Computed values

orthorhombic ZnMgLi₃ in Cmcm, #63; r2SCAN; magnetic moment per atom 0.0 μ_B/atom